Q: What does BLYP give for L12-ordered CuAu3?
A: The density of states within about 0.4 eV of the Fermi level is 0.265 states/eV per atom.

Q: What does GGA-PBEsol give for the point defect Zr_Ti (site 4 of 4) in Ti4Hf3N7 (I4mm, No. 107) (Zr doping level: 25%)?
A: The density of states within about 0.4 eV of the Fermi level is 0.357 states/eV per atom.

Task: estimate the HSE result for the point defect Ag_In (site 2 of 2) in super-Cmcm InSb (1 out of 12).
Answer: density of states within about 0.4 eV of the Fermi level 0.311 states/eV per atom

Q: What does r²SCAN give for the neutral point defect V_Ti in Pt2Ta5Ti (P-4m2, No. 115) (32-atom simulation cell)?
A: The density of states within about 0.4 eV of the Fermi level is 0.709 states/eV per atom.

Task: estimate the optB88-vdW result for the neutral point defect V_Zn in ZnRhSb (F-43m, No. 216) (24-atom simulation cell).
Answer: density of states within about 0.4 eV of the Fermi level 0.566 states/eV per atom

Task: estimate the HSE result for Ag4Au3Mg2 (C2/m, No. 12).
Answer: density of states within about 0.4 eV of the Fermi level 0.234 states/eV per atom

Q: What does r2SCAN+rVV10 give for Pt substituting for Rh in C15 LaRh2 (Fd-3m) (1 in 16) (remark: doubtful)?
A: The density of states within about 0.4 eV of the Fermi level is 0.549 states/eV per atom.

Q: What does TASK give for the point defect Ti_Si in Ni3Si (Pm-3m, No. 221) (1 out of 8)?
A: The density of states within about 0.4 eV of the Fermi level is 0.603 states/eV per atom.

Task: estimate the mTASK result for Cu2InFeSe4 (I-42m).
Answer: density of states within about 0.4 eV of the Fermi level 0.193 states/eV per atom, spin polarisation near the Fermi level -27.23 % and largest spin moment on one atom 3.863 μB

Q: What does HSE06+D3(BJ) give for the point defect S_Se (3-fold site) in ScSe5 (Cmcm, No. 63) (1 out of 30) (remark: doubtful: the cells may differ in a second way, such as a distortion that only some of them made, so their differences needn't come from the stated change)?
A: The density of states within about 0.4 eV of the Fermi level is 0.298 states/eV per atom.

Task: estimate the rev-vdW-DF2+U result for the point defect Y_Ca in VCa6O8 (Fm-3m, No. 225) (1 out of 12) (remark: doubtful: the average over energy may be far from the value at the Fermi level itself, and can even change the other way).
Answer: density of states within about 0.4 eV of the Fermi level 0.092 states/eV per atom

Q: What does optB88-vdW give for the point defect Zn_Ga in GaTa2C MAX phase (1 out of 8)?
A: The density of states within about 0.4 eV of the Fermi level is 0.366 states/eV per atom.

Q: What does LDA give for a neutral Ni vacancy (6-fold site) in Ni2AgAl3 (P3m1) (24-atom cell)?
A: The density of states within about 0.4 eV of the Fermi level is 0.506 states/eV per atom.

Task: estimate the GGA-PBEsol result for Pt6Y2P (C2/m, No. 12).
Answer: density of states within about 0.4 eV of the Fermi level 0.374 states/eV per atom, shear modulus (Hill average) 60.94 GPa, Young's modulus (Hill average) 165.0 GPa and Poisson's ratio (Hill average) 0.354

Task: estimate the r2SCAN+rVV10 result for NiCo3Pd2Ir2Si4 (Fmm2, No. 42).
Answer: density of states within about 0.4 eV of the Fermi level 0.825 states/eV per atom and energy of mixing from IrPdNi2Si2 and IrPdCo2Si2 in the P4mm structure 17.04 meV/atom

Q: What does HSE give for Ag substituting for Ir in BaIrNiSi2 (I-4m2) (1 in 5)?
A: The density of states within about 0.4 eV of the Fermi level is 0.404 states/eV per atom.

Task: estimate the r²SCAN result for L21 AlCu2Mn.
Answer: density of states within about 0.4 eV of the Fermi level 0.333 states/eV per atom, spin polarisation near the Fermi level -8.57 % and largest spin moment on one atom 3.730 μB
Measurements on it find an ordered moment of 4 μB (Heusler, for Mn).

Task: estimate the GFN1-xTB (tight binding) result for the neutral point defect V_Se (next to 3 Mo) in Mo3NbS4Se4 (P-6m2, No. 187) (36-atom simulation cell) (remark: doubtful: it relaxed to a cell whose proportions differ from the given one's by over 8%).
Answer: density of states within about 0.4 eV of the Fermi level 0.380 states/eV per atom

Q: What does vdW-DF-cx give for GaFe6Ge (P-6m2, No. 187)?
A: The density of states within about 0.4 eV of the Fermi level is 0.773 states/eV per atom, the spin polarisation near the Fermi level is -21.52 % and the largest spin moment on one atom is 2.199 μB.

Task: estimate the HSE result for the point defect Al_Mg (next to 6 Mg and 8 Zn) in Zn4PtMg5 (P4/mmm, No. 123) (1 out of 20) (remark: doubtful).
Answer: density of states within about 0.4 eV of the Fermi level 0.255 states/eV per atom

Task: estimate the GGA-PBEsol result for the neutral point defect V_Hf (site 2 of 2) in Pd12Hf3Ca (P4/mmm, No. 123) (32-atom simulation cell).
Answer: density of states within about 0.4 eV of the Fermi level 0.601 states/eV per atom

Task: estimate the HSE06+D3(BJ) result for the point defect Sb_Pt (site 1 of 2) in Pt3TiTe8 (P-3m1, No. 164) (1 out of 12).
Answer: density of states within about 0.4 eV of the Fermi level 0.311 states/eV per atom

Task: estimate the BEEF-vdW result for Si4GeSn3 (P3m1).
Answer: density of states within about 0.4 eV of the Fermi level 0.045 states/eV per atom

Task: estimate the GGA-PBEsol result for the neutral point defect O_i in ZnPdCoSc (F-43m, No. 216) (32-atom simulation cell).
Answer: density of states within about 0.4 eV of the Fermi level 0.498 states/eV per atom

Q: What does r²SCAN give for the neutral point defect Co_Ta in 1:2 ordered perovskite Ta2CoBa3O9 (30-atom simulation cell) (remark: doubtful: the cell isn't fully relaxed)?
A: The density of states within about 0.4 eV of the Fermi level is 0.238 states/eV per atom, the spin polarisation near the Fermi level is -65.09 %, the net spin moment of the cell is 12 μB and the largest spin moment on one atom is 3.058 μB.

Task: estimate the v2-sregTM result for the point defect Sb_Mo (site 1 of 2) in V2Mo2S3Te5 (P3m1, No. 156) (1 out of 6).
Answer: density of states within about 0.4 eV of the Fermi level 0.442 states/eV per atom, spin polarisation near the Fermi level 6.47 %, net spin moment of the cell 6.14 μB and largest spin moment on one atom 1.100 μB

Q: What does HSE give for a neutral Sb-on-Mg antisite in MgCu2SbS4 (I-42m) (32-atom cell)?
A: The density of states within about 0.4 eV of the Fermi level is 0.253 states/eV per atom.

Task: estimate the GGA-PBEsol result for Ni4LaB (P6/mmm, No. 191).
Answer: density of states within about 0.4 eV of the Fermi level 0.564 states/eV per atom

Task: estimate the OFR2 result for the neutral point defect V_Si (site 6 of 9) in ordered Ge0.5Si4.5C (Pmm2, No. 25) (48-atom simulation cell).
Answer: density of states within about 0.4 eV of the Fermi level 0.103 states/eV per atom

Task: estimate the GGA-PBEsol result for V4C2PS (P-6m2, No. 187).
Answer: density of states within about 0.4 eV of the Fermi level 0.591 states/eV per atom

Task: estimate the GGA-PBEsol result for Co3Ag2Al3 (C2).
Answer: density of states within about 0.4 eV of the Fermi level 0.883 states/eV per atom, spin polarisation near the Fermi level -53.05 % and largest spin moment on one atom 1.257 μB

Q: What does HSE give for a neutral Sr interstitial in SrMgPd2Ga (I-4m2) (25-atom cell)?
A: The density of states within about 0.4 eV of the Fermi level is 0.371 states/eV per atom.